{"compound": "Cd8S6SeTe", "space_group": "R3m, rhombohedral", "system": "+1% uniaxial strain along [0001]", "method": "Stillinger-Weber (force field)", "remark": "without LO-TO splitting", "highest-frequency Γ mode without LO–TO splitting [cm⁻¹]": 373}
{"compound": "CsCl-type MnPd", "system": "-1% biaxial strain in the (110) plane", "method": "r²SCAN", "remark": "not the ground state; doubtful", "mean Fermi speed [10⁵ m/s]": 5.635}